AuSn4Sb3 [#31], substitutional In impurity at the Sn site (In_Sn) (site 1 of 3), 1 out of 16 by GGA-PBEsol => density of states within about 0.4 eV of the Fermi level 0.248 states/eV per atom
ZrCoCu2 [#69] by r²SCAN => density of states within about 0.4 eV of the Fermi level 0.344 states/eV per atom, shear modulus (Hill average) 49.17 GPa, Young's modulus (Hill average) 134.1 GPa, Poisson's ratio (Hill average) 0.363, longitudinal speed of sound in a polycrystal 5.172 km/s, transverse speed of sound in a polycrystal 2.396 km/s
Ti2IrAl3 [#194], neutral Ir-on-Ti antisite defect (Ir_Ti), 36-atom host supercell by PBEsol+SOC => density of states within about 0.4 eV of the Fermi level 0.862 states/eV per atom, net spin moment of the cell 1.313 μB, largest spin moment on one atom 0.136 μB, largest orbital moment on one atom, in size 0.006 μB
Zr3IrGa5 [#157] by HISS => density of states within about 0.4 eV of the Fermi level 0.306 states/eV per atom
MgSc2Au [#123], neutral Mg-on-Au antisite defect (Mg_Au), 32-atom host supercell by GGA-PBEsol => density of states within about 0.4 eV of the Fermi level 0.795 states/eV per atom
TaPd [P4/nmm], Al substituting for Ta, 1 in 16 by r2SCAN+SOC => density of states within about 0.4 eV of the Fermi level 0.473 states/eV per atom
Ag3Cu4 [#139], substitutional Pt impurity at the Ag site (Pt_Ag) (12-fold site), 1 out of 15 by r²SCAN => density of states within about 0.4 eV of the Fermi level 0.276 states/eV per atom
HfMn4Ga [#216], neutral Hf vacancy (V_Hf), 24-atom host supercell by r2SCAN+rVV10 => density of states within about 0.4 eV of the Fermi level 1.120 states/eV per atom, spin polarisation near the Fermi level 0.41 %, net spin moment of the cell 35.04 μB, largest spin moment on one atom 2.844 μB
Sn2Si5C [Pm], Al substituting for C, 1 in 4 by HSEsol => density of states within about 0.4 eV of the Fermi level 0.122 states/eV per atom
W3SeS [#63] by rev-vdW-DF2 => density of states within about 0.4 eV of the Fermi level 0.736 states/eV per atom
Ba3Ge2Si2 [#71], neutral Ge vacancy (V_Ge), 35-atom host supercell by HSE => density of states within about 0.4 eV of the Fermi level 0.462 states/eV per atom
Ni2Cu3Al3 [P-62m], neutral Al-on-Ni antisite, 24-atom cell by r2SCAN+rVV10 => density of states within about 0.4 eV of the Fermi level 0.207 states/eV per atom